Within r2SCAN, orthorhombic Zn₂PtO₄ (Imma) (Imma atomic arrangement with 46% mixed pairs) is found to have a calculated band-gap energy of 0.3 eV.
Within HSE06+D3(BJ), SnV2S5Te (P3m1) is found to have a calculated band-gap energy of 0.0 eV.